## HfSiGe2 in R3m
LAK results
remark: doubtful: it includes the strain energy of another functional's geometry
energy of formation: 0.35 eV per atom

## FeNbO2Se2 in P2/m, no spin
rev-vdW-DF2 results
remark: doubtful
density of states within about 0.4 eV of the Fermi level: 0.702 states/eV per atom

## zhangpeishanite (BaFCl)
PBE results
remark: without LO-TO splitting
top optical phonon: 270 cm⁻¹

## tetragonal Ru₂LaGe₂ in #139, (110) biaxial strain, ε = +2%
WC results
calculated band gap: 0.00 eV

## monoclinic BiBr in #12
PET-OMAD-S+D3(BJ) (machine-learned potential) results
volume: 31.3 Å³ per atom

## h-BN in #194
vdW-DF-cx results
mean electron mass: 0.46 electron masses

## trigonal GaInN₂ in #156, +2.4% strain along [0001], no Poisson relaxation
PBEsol results
energy relative to the unstrained cell: 7.049 meV/atom
uniaxial stress, positive in tension: 7.178 GPa

## hexagonal Sn₂Mo in #180
LDA results
remark: doubtful: the gap is so narrow that the bands may be crossed or inverted
calculated band gap: 0.14 eV